crystal, symmetry, method, DOS near EF (about ±0.2 eV) [states/eV per atom], shear modulus (VRH average) [GPa], modulus of elasticity (Hill average) [GPa], single-crystal elastic constant C11 [GPa], single-crystal elastic constant C12 [GPa], single-crystal elastic constant C44 [GPa]
AuCu3-type YSn3, Pm-3m, PBE, 0.564, 16.19, 44.37, 67.41, 51.94, 26.41